Calculated properties

Compound	Case	Theory	Remark	Initial-state O 1s core-level binding energy shift relative to the O average in the defect-free film [eV]	O 1s binding energy shift in the initial-state approximation, relative to the same atom without the defect [eV]
amorphous InGaZnO4 of low density (4.75 g/cm³)	O atom (bonded to 2 In and 1 Ga; 3.94 Å from the defect) at an O vacancy (charge 0; the missing O was bonded to 2 In and 1 Zn; nearest metals Zn at 1.6 Å, In at 1.9 Å, In at 2.5 Å, Ga at 3.0 Å and Ga at 3.5 Å)	DFT-r2SCAN	not checked against measurements; a learned potential made the glass; with the core hole its sign may differ	0.10	0.08
amorphous In-Ga oxide (In:Ga = 1:5)	O atom (bonded to 1 In and 3 Ga; 3.48 Å from the defect) at interstitial H (charge -1; as a hydroxyl; nearest metals Ga at 2.5 Å, In at 2.6 Å, Ga at 2.7 Å, Ga at 3.0 Å and Ga at 3.1 Å)	DFT-r2SCAN	not checked against measurements; a learned potential made the glass; metals trap two of the electrons, and in HSE06 such forms are almost never as stable as charge +1; without the cell's charged background, about 0.2 eV higher per unit of positive charge; with the core hole its sign may differ	0.08	0.06
amorphous In-Ga-Zn oxide (In:Ga:Zn = 5:1:6)	O atom (bonded to 2 In and 1 Zn; 2.67 Å from the defect) at interstitial H (charge -1; as H on metal; nearest metals In at 1.8 Å, Zn at 2.2 Å, Zn at 2.5 Å, Zn at 3.2 Å and In at 3.3 Å)	DFT-r2SCAN	not checked against measurements; a learned potential made the glass; usually not the lowest form at this charge; without the cell's charged background, about 0.2 eV higher per unit of positive charge; with the core hole its sign may differ	-0.31	-0.11